hybrid DFT (HSE06) gives Cs<sub>2</sub>WO<sub>2</sub>S<sub>2</sub> [C2/c] a theoretical band gap of 3.82 eV.

DFT (PBEsol) gives AlB2P2As [I-4m2] (remark: doubtful) an electron effective mass of 0.38 m₀.

DFT (PBEsol) gives alpha-Ga<sub>4</sub>GeO<sub>8</sub> an orientationally averaged electronic relative permittivity ε<sub>r</sub>,∞ of 3.981 and a mean long-wavelength refractive index of 1.995.

DFT (r2SCAN) gives monoclinic Ba<sub>2</sub>BiTaO<sub>6</sub> (-1% strain applied along the [001] axis) a volume per atom of 15.7 Å³ per atom.

r²SCANh gives WMo3Se8 [P-6m2] a theoretical lowest direct band-gap energy E<sub>dir</sub> of 1.749 eV.

HSE06+D3(BJ) predicts that AsSeI [P3m1] has a theoretical lowest direct band-gap energy E<sub>dir</sub> of 1.714 eV and a harmonic average of the effective mass of holes over crystal directions of 0.495 m₀.

r²SCAN-L gives the Ta-Nb-Pt compound TaNbPt<sub>3</sub> [Cmcm] a volume per atom of 16.3 Å³ per atom.

hybrid DFT (HSE06) predicts that BaSr<sub>3</sub>Cl<sub>4</sub>F<sub>4</sub> [I4mm] has a minimum optical phonon frequency ω<sub>min</sub> at the Γ point (imaginary modes negative) of 61.04 cm^-1.